First-principles data

BaPbTa₁₅O₃₂ in R3, #146 was studied in HSE06 (remark: doubtful: the cell and its end members may not have kept one structure), where its enthalpy of mixing ΔH_mix from the R3̄ end members Ba₂Ta₁₅O₃₂ and Pb₂Ta₁₅O₃₂ equals 1.341 meV/atom.